At the r²SCAN on r²SCAN+rVV10 geometries level, a surface Hf atom (bonded to 6 O, and to N of the adsorbate; 1.4 Å below the adsorbate-free surface's top heavy atom) beside intact adsorbed Ta(NMe2)5 on amorphous HfO2 with 6.7 OH per nm² (coverage 0.84 per nm²) (remark: one small patch, and a learned potential made the glass; a bond of the surface opens) shows a ground-state partial charge on Hf from Bader analysis of 2.65 e and a q_Bader(Hf) with the core hole (hole charge included) of 2.77 e.